Calculated properties

Compound & Space group & Case & Functional & Result \\
\hline
4H-silicon carbide & - & magnesium replacing silicon paired with nitrogen replacing carbon, 4H polytype, charge +1, spin 1, on the hexagonal site of C and the quasi-cubic site of Si, about Cs symmetry, nucleus: C with 3 Si at 1.85 to 1.86 Å and 1 Mg at 2.14 Å, 3.4 Å from the atom with the most spin & DFT-HSE06 & isotropic ¹³C hyperfine coupling constant 19.4 MHz; ¹³C anisotropic hyperfine parameter b (A∥ = a + 2b) 16.6 MHz; spin-up minus spin-down electron count in the atom's Voronoi cell 0.352 electrons; PAW-sphere s spin population of the atom 0.012 electrons; atomic p spin population ρ$_p$ (PAW sphere) 0.192 electrons \\
C & Fd-3m & Au on C's site, charge -1, spin 1, about C3v symmetry, nucleus: C with 4 C at 1.47 to 1.56 Å, 2.66 Å from the atom with the most spin, mean of 3 alike & DD-PBE0 on HSE06 geometries & isotropic ¹³C hyperfine coupling constant -7.23 MHz; ¹³C anisotropic hyperfine parameter b (A∥ = a + 2b) 0.35 MHz; spin-up minus spin-down electron count in the atom's Voronoi cell -0.005 electrons \\